Computed values

tetragonal Ca2ThSi8O20 [I422, No. 97], Al at the Si position / r²SCAN with HSE06 band edges / zero-phonon line energy E_ZPL for capture of an electron by the defect with charge 0: 5.20 eV / reorganisation energy λ for electron capture by a centre of charge 0: 1.34 eV / mean phonon energy ħω for electron capture at q = 0: 71 meV / Huang–Rhys factor (lower bound) for electron capture in the 0 charge state: 18.9 / classical electron capture barrier ΔE_b (initial charge 0): 2.76 eV / E_em (radiative e⁻ capture, initial charge 0): 3.85 eV
cuprostibite (dicopper antimonide), (001) face, top layer Sb, then Cu / r2SCAN meta-GGA / surface energy σ: 0.5 J m⁻²